DFT results

formula; theory; maximum phonon frequency at Γ (simulation cell) [1/cm]
rocksalt ZnO; DFT-PBE; 436.2